We ran WC on TlAgNaPO4 in I-4 (fixed KNaTlPO4 cell) and found that its directionally averaged hole effective mass (harmonic mean) is 2.117 m_0.